Computed values

With transition-state theory on rev-vdW-DF2//r2SCAN+rVV10, we obtain for the reaction Ru(chd)(CO)3 → C9H7O3Ru* + H* (by C-H scission, on the surface's metal atoms; Ru(chd)(CO)3 = tricarbonyl(1,3-cyclohexadiene)ruthenium) at a full inhibitor layer of aniline (bound by aniline → C6H6N* + ½ H2; 4.5 per nm²), less one molecule per cell, on clean TiN(100) (1.78 nm² supercell, gas pressure 10 Pa) (remark: not checked against measurements; assumes that the H is carried off; from a constrained structure, not a true saddle; other bonds change too; with estimated vibrations) a log10(r_net / s⁻¹) per site at 150 °C, competing reactions neglected of -25.1, a log10(r_net / s⁻¹) per site at 250 °C, competing reactions neglected of -20.7 and a log10(r_net / s⁻¹) per site at 350 °C, competing reactions neglected of -17.7.
With transition-state theory on optB88-vdW//r2SCAN+rVV10, we obtain for the reaction [C2H5O]* + MoCl5 → Cl* + [C2H5O]MoCl4 at a full inhibitor layer of ethanol (bound by EtOH + OH* → C2H5O* + H2O; 4.5 per nm²), less one molecule per cell, on hydroxylated monoclinic ZrO2(-111), with 4.5 bridging OH per nm² (1.33 nm² cell, gas at 10 Pa) (remark: not checked against measurements; in the adsorbed product the ligand only bridges to the surface; no saddle was found; the products lie above the transition state; with estimated vibrations) a log10(r_net / s⁻¹) per site at 250 °C, competing reactions neglected of 4.1, a log10(r_net / s⁻¹) per site at 400 °C, competing reactions neglected of 4.1 and a log10(r_net / s⁻¹) per site at 550 °C, competing reactions neglected of 4.0.
With transition-state theory on optB88-vdW//r2SCAN+rVV10, we obtain for the reaction [C4H10O3P]* + Ru(tmm)(CO)3 → [C4H10O3P]Ru(tmm)(CO)2* + CO (Ru(tmm)(CO)3 = tricarbonyl(trimethylenemethane)ruthenium) at a full inhibitor layer of butylphosphonic acid (bound by BuPO3H2 + OH* → PC4H10O3* + H2O; 3.4 per nm²) on amorphous MoO3 with 4.1 OH/nm² (model of the native oxide on Mo) (1.46 nm² supercell, gas pressure 10 Pa) (remark: not checked against measurements; an unconfirmed saddle; one patch of a glass that a learned potential made; with estimated vibrations) a log10(r_net / s⁻¹) per site at 150 °C, competing reactions neglected of -13.0, a log10(r_net / s⁻¹) per site at 250 °C, competing reactions neglected of -10.4 and a log10(r_net / s⁻¹) per site at 350 °C, competing reactions neglected of -8.7.
Calculations on the reaction RuCpEt(CO)2 → Ru(C5H5)Et(CO)* + CO* (RuCpEt(CO)2 = dicarbonyl(cyclopentadienyl)(ethyl)ruthenium) on non-crystalline RuO2 skin on Ru(0001) carrying 3.8 OH groups per nm² (native oxide of ruthenium, modelled) (1.57 nm² supercell, gas pressure 10 Pa) with transition-state theory on optB88-vdW//r2SCAN+rVV10 (remark: r2SCAN+rVV10 missed its lab check on sticking probabilities; its electronic state is in doubt; one patch of a glass that a learned potential made; the product can fall back, so it assumes a further step that takes 1 s; with estimated vibrations) yield a log10(r_net / s⁻¹) per site at 150 °C, competing reactions neglected of -8.7, a log10(r_net / s⁻¹) per site at 250 °C, competing reactions neglected of -9.9, a log10(r_net / s⁻¹) per site at 350 °C, competing reactions neglected of -10.7 and a log10(r_net / s⁻¹) per site at 450 °C, competing reactions neglected of -11.2.
Calculations on the reaction [C4H4N]* + Hf(NMe2)4 → NMe2* + [C4H4N]Hf(NMe2)3 (Hf(NMe2)4 = tetrakis(dimethylamido)hafnium) at a full inhibitor layer of pyrrole (bound by pyrrole + OH* → C4H4N* + H2O; 3.3 per nm²), less one molecule per cell, on a-HfO2 (6.7 OH/nm²) (1.19 nm² supercell, gas pressure 10 Pa) with transition-state theory on rev-vdW-DF2//r2SCAN+rVV10 (remark: not checked against measurements; from a constrained structure, not a true saddle; one patch of a glass that a learned potential made; the products lie above the transition state; with estimated vibrations) yield a log10(r_net / s⁻¹) per site at 150 °C, competing reactions neglected of -4.3, a log10(r_net / s⁻¹) per site at 250 °C, competing reactions neglected of -4.7 and a log10(r_net / s⁻¹) per site at 350 °C, competing reactions neglected of -5.0.
Calculations on the reaction SiH3(NSi2H6) → SiH3* + NSi2H6* at a full inhibitor layer of aniline (bound by aniline → C6H6N* + ½ H2; 2.7 per nm²) on W(110) (clean surface) (1.48 nm² supercell, gas pressure 10 Pa) with transition-state theory on rev-vdW-DF2//r2SCAN+rVV10 (remark: not checked against measurements; an unconfirmed saddle; other bonds change too; the product can fall back, so it assumes a further step that takes 1 s; the true top may be higher; with estimated vibrations) yield a log10(r_net / s⁻¹) per site at 150 °C, competing reactions neglected of -1.7, a log10(r_net / s⁻¹) per site at 250 °C, competing reactions neglected of -4.8 and a log10(r_net / s⁻¹) per site at 350 °C, competing reactions neglected of -6.8.
Calculations on the reaction [C4H7O2]* + HfCl4 → Cl* + [C4H7O2]HfCl3* at a full inhibitor layer of butanoic acid (bound by nPrCOOH → C4H7O2* + ½ H2; 6.1 per nm²) on Cu(111) (clean surface) (1.48 nm² supercell, gas pressure 10 Pa) with transition-state theory on rev-vdW-DF2//r2SCAN+rVV10 (remark: not checked against measurements; from a constrained structure, not a true saddle; the product can fall back, so it assumes a further step that takes 1 s; the top may be a constrained point on the way into the layer; with estimated vibrations) yield a log10(r_net / s⁻¹) per site at 150 °C, competing reactions neglected of -19.5, a log10(r_net / s⁻¹) per site at 250 °C, competing reactions neglected of -17.7 and a log10(r_net / s⁻¹) per site at 350 °C, competing reactions neglected of -17.0.
Calculations on the reaction Ru(tmm)(CO)3 → Ru(tmm)(CO)2* + CO (Ru(tmm)(CO)3 = tricarbonyl(trimethylenemethane)ruthenium) at a full inhibitor layer of bis(dimethylamino)dimethylsilane (bound by SiMe2(NMe2)2 + H* → SiC4H12N* + C2H7N; 0.7 per nm²) on methylated amorphous SiO2 (a model of SiOCH), with 2.8 Si-CH3 and 1.4 OH per nm² (1.45 nm² cell, gas at 10 Pa) with transition-state theory on rev-vdW-DF2//r2SCAN+rVV10 (remark: not checked against measurements; a spectator ligand has slipped on or left its metal; from a constrained structure, not a true saddle; one patch of a glass that a learned potential made; the constraint may raise the top; the slab may have a lower form; the true top may be higher; with estimated vibrations) yield a log10(r_net / s⁻¹) per site at 150 °C, competing reactions neglected of -25.6, a log10(r_net / s⁻¹) per site at 250 °C, competing reactions neglected of -20.8 and a log10(r_net / s⁻¹) per site at 350 °C, competing reactions neglected of -17.6.
With transition-state theory on optB88-vdW//r2SCAN+rVV10, we obtain for the reaction [C4H9S]* + MoCl5 → Cl* + [C4H9S]MoCl4* at a full inhibitor layer of butanethiol (bound by BuSH → C4H9S* + ½ H2; 5.0 per nm²), less one molecule per cell, on (2×1)-O/Mo(110) with 1/2 ML of O at 3-fold sites (1.82 nm² supercell, gas pressure 10 Pa) (remark: not checked against measurements; each molecule is taken to wait as the bound ion; from a constrained structure, not a true saddle; the adsorbed precursor is ionized, so this holds only at about one per cell; the product can fall back, so it assumes a further step that takes 1 s; the reference layer relaxed to a lower form; the top may be a constrained point on the way into the layer; with estimated vibrations) a log10(r_net / s⁻¹) per site at 250 °C, competing reactions neglected of -2.2, a log10(r_net / s⁻¹) per site at 400 °C, competing reactions neglected of -4.2 and a log10(r_net / s⁻¹) per site at 550 °C, competing reactions neglected of -6.0.
With transition-state theory on rev-vdW-DF2//r2SCAN+rVV10, we obtain for the reaction N-H* + MoO2Cl2 → N-MoO2Cl* + HCl on NH2/H-terminated Si(100)-(2×1) (one of each per dimer, all NH2 on the same side of the dimer row) (1.18 nm² supercell, gas pressure 10 Pa) (remark: this method missed its lab check on sticking probabilities; the adsorbed by-product has given its proton to another atom) a log10(r_net / s⁻¹) per site at 150 °C, competing reactions neglected of 3.1, a log10(r_net / s⁻¹) per site at 250 °C, competing reactions neglected of 2.8, a log10(r_net / s⁻¹) per site at 350 °C, competing reactions neglected of 2.5 and a log10(r_net / s⁻¹) per site at 450 °C, competing reactions neglected of 2.0.
With transition-state theory on r2SCAN+rVV10, we obtain for the reaction O-H* + MoCl5 → O-MoCl4* + HCl at a full inhibitor layer of trimethoxy(propyl)silane (bound by Si(nPr)(OMe)3 + H* → SiC5H13O2* + CH4O; 1.6 per nm²) on a-Ta2O5 (4.7 OH/nm²) (1.27 nm² supercell, gas pressure 10 Pa) (remark: not checked against measurements; one patch of a glass that a learned potential made; the slab has a lower form; with estimated vibrations) a log10(r_net / s⁻¹) per site at 250 °C, competing reactions neglected of -1.3, a log10(r_net / s⁻¹) per site at 400 °C, competing reactions neglected of -1.1 and a log10(r_net / s⁻¹) per site at 550 °C, competing reactions neglected of -1.0.
With transition-state theory on r2SCAN+rVV10, we obtain for the reaction Ru(tmm)(CO)3 → C7H5O3Ru* + H* (by C-H scission; Ru(tmm)(CO)3 = tricarbonyl(trimethylenemethane)ruthenium) at a full inhibitor layer of aniline (bound by aniline → C6H6N* + ½ H2; 3.0 per nm²) on Rh(111) (clean surface) (0.99 nm² supercell, gas pressure 10 Pa) (remark: not checked against measurements; assumes that the H is carried off; r2SCAN+rVV10's magnetism here may be an artefact; with estimated vibrations) a log10(r_net / s⁻¹) per site at 150 °C, competing reactions neglected of -14.5, a log10(r_net / s⁻¹) per site at 250 °C, competing reactions neglected of -12.2 and a log10(r_net / s⁻¹) per site at 350 °C, competing reactions neglected of -10.6.
With transition-state theory on rev-vdW-DF2//r2SCAN+rVV10, we obtain for the reaction [C2F3O2]* + HfCl4 → Cl* + [C2F3O2]HfCl3* at a full inhibitor layer of CF3COOH (bound by CF3COOH → C2O2F3* + ½ H2; 6.3 per nm²) on Ru(0001) (clean surface) (1.57 nm² supercell, gas pressure 10 Pa) (remark: not checked against measurements; from a constrained structure, not a true saddle; the top may be a constrained point on the way into the layer; with estimated vibrations) a log10(r_net / s⁻¹) per site at 150 °C, competing reactions neglected of -26.6 and a log10(r_net / s⁻¹) per site at 250 °C, competing reactions neglected of -21.6.
Calculations on the reaction MoH(C5H5)2* + H2 → MoH2(C5H5)* + CpH on Cu2O(100) with 5.6 bridging OH per nm² (a model of copper's native oxide), carrying the product of MoCp2H2 → MoH(C5H5)2* + H* (1.43 nm² supercell, gas pressure 10 Pa) with transition-state theory on rev-vdW-DF2//r2SCAN+rVV10 (remark: not checked against measurements) yield a log10(r_net / s⁻¹) per site at 150 °C, competing reactions neglected of -20.1, a log10(r_net / s⁻¹) per site at 250 °C, competing reactions neglected of -15.7, a log10(r_net / s⁻¹) per site at 350 °C, competing reactions neglected of -12.7 and a log10(r_net / s⁻¹) per site at 450 °C, competing reactions neglected of -10.6.
With transition-state theory on r2SCAN+rVV10, we obtain for the reaction Ru(EtCp)2 → C14H17Ru* + H* (by C-H scission, on the surface's metal atoms; Ru(EtCp)2 = bis(ethylcyclopentadienyl)ruthenium) at a full inhibitor layer of (dimethylamino)trimethylsilane (bound by SiMe3(NMe2) → SiC5H14N* + ½ H2; 2.0 per nm²) on bare tetragonal W2N(001), of the β-Mo2N type (1.46 nm² cell, gas at 10 Pa) (remark: not checked against measurements; assumes that the H is carried off; its electronic state is in doubt; the slab has a lower form; the top may be a constrained point on the way into the layer; with estimated vibrations) a log10(r_net / s⁻¹) per site at 150 °C, competing reactions neglected of -5.0, a log10(r_net / s⁻¹) per site at 250 °C, competing reactions neglected of -4.6 and a log10(r_net / s⁻¹) per site at 350 °C, competing reactions neglected of -4.2.
Calculations on the reaction Ru(chd)(CO)3 → Ru(chd)(CO)2* + CO* (Ru(chd)(CO)3 = tricarbonyl(1,3-cyclohexadiene)ruthenium) on bare cubic TaN(100), distorted (1.54 nm² supercell, gas pressure 10 Pa) with transition-state theory on optB88-vdW//r2SCAN+rVV10 (remark: r2SCAN+rVV10 missed its lab check on sticking probabilities; a structure isn't fully relaxed; its electronic state is in doubt; the ideal slab's distortion is peculiar to this cell; the product can fall back, so it assumes a further step that takes 1 s; the saddle may be that of another motion) yield a log10(r_net / s⁻¹) per site at 150 °C, competing reactions neglected of -1.9, a log10(r_net / s⁻¹) per site at 250 °C, competing reactions neglected of -1.2, a log10(r_net / s⁻¹) per site at 350 °C, competing reactions neglected of -0.6 and a log10(r_net / s⁻¹) per site at 450 °C, competing reactions neglected of -0.3.
Calculations on the reaction MoOF3* + H2 → MoHOF2* + HF on wurtzite CoO(0001) with 5.7 bridging OH per nm² (a model of cobalt's native oxide), carrying the product of MoOF4 → MoOF3* + F* (1.40 nm² supercell, gas pressure 10 Pa) with transition-state theory on HSE06-D3(BJ)//r2SCAN+rVV10 (remark: not checked against measurements; a lower path may exist; a spin crossing wasn't calculated; its electronic state is in doubt; the precursor's own reaction is doubtful; the products lie above the transition state; the saddle covers only part of the step) yield a log10(r_net / s⁻¹) per site at 150 °C, competing reactions neglected of -14.5, a log10(r_net / s⁻¹) per site at 250 °C, competing reactions neglected of -11.1, a log10(r_net / s⁻¹) per site at 350 °C, competing reactions neglected of -8.9 and a log10(r_net / s⁻¹) per site at 450 °C, competing reactions neglected of -7.2.
Calculations on the reaction Si-H* + MoOCl4 → Si-Cl* + MoHOCl3 on Si0.5Ge0.5(100)-(2×1):H (1 H per dimer atom) (1.22 nm² supercell, gas pressure 10 Pa) with transition-state theory on r2SCAN+rVV10 (remark: this method missed its lab check on sticking probabilities; a higher saddle may lie on the way; a lower path may exist; an electron probably moves on adsorption; one random arrangement of the alloy) yield a log10(r_net / s⁻¹) per site at 150 °C, competing reactions neglected of -1.3, a log10(r_net / s⁻¹) per site at 250 °C, competing reactions neglected of -1.2, a log10(r_net / s⁻¹) per site at 350 °C, competing reactions neglected of -1.1 and a log10(r_net / s⁻¹) per site at 450 °C, competing reactions neglected of -1.0.
Calculations on the reaction O-H* + Hf(NMe2)4 → O-Hf(NMe2)3* + HNMe2 (Hf(NMe2)4 = tetrakis(dimethylamido)hafnium) at a full inhibitor layer of (dimethylamino)trimethylsilane (bound by SiMe3(NMe2) + H* → SiC3H9* + C2H7N; 2.5 per nm²), less one molecule per cell, on amorphous Si2N2O with 1.7 NH2, 3.4 OH and 3.4 NH per nm² (1.18 nm² cell, gas at 10 Pa) with transition-state theory on optB88-vdW//r2SCAN+rVV10 (remark: not checked against measurements; its edge-sharing tetrahedra may be unusually reactive; one patch of a glass that a learned potential made; the slab has a lower form; with estimated vibrations) yield a log10(r_net / s⁻¹) per site at 150 °C, competing reactions neglected of -1.4, a log10(r_net / s⁻¹) per site at 250 °C, competing reactions neglected of -2.4 and a log10(r_net / s⁻¹) per site at 350 °C, competing reactions neglected of -3.1.
Calculations on the reaction C4H9S* → C4H8 + SH* at a full inhibitor layer of butanethiol (bound by BuSH → C4H9S* + H*; 5.1 per nm²) on bare C54-TiSi2(001) slab (1.57 nm² surface unit cell) with transition-state theory on rev-vdW-DF2//r2SCAN+rVV10 (remark: r2SCAN+rVV10 missed its lab check on layers' densities and losses; the loss may only thin the layer; the slab has a lower form; with estimated vibrations) yield a log10(r_net / s⁻¹) per site at 150 °C, competing reactions neglected of -4.5, a log10(r_net / s⁻¹) per site at 250 °C, competing reactions neglected of -1.1, a log10(r_net / s⁻¹) per site at 350 °C, competing reactions neglected of 1.3 and a log10(r_net / s⁻¹) per site at 450 °C, competing reactions neglected of 3.0.